Simulation summary

crystal; symmetry; case; functional; result
TiCu; Pmma, No. 51; -; PBE; theoretical band gap 0.00 eV
B2AsSb; P-4m2, No. 115; +2% biaxial strain in the (100) plane; PET-OMat-S (machine-learned potential); "energy relative to the unstrained cell 10.26 meV/atom; mean in-plane stress, positive in tension 4.980 GPa"
wurtzite GeC; -; at 4.5 GPa; GW (G0W0@PBEsol); theoretical smallest direct gap 4.035 eV
ZrHfCN; P4/mmm, No. 123; on the lattice of TiHfCN; PBEsol; "resistivity times mean free path, ρλ (in the basal plane) 10.84 10⁻¹⁶ Ω m²; resistivity times mean free path, ρλ (along c) 9.765 10⁻¹⁶ Ω m²"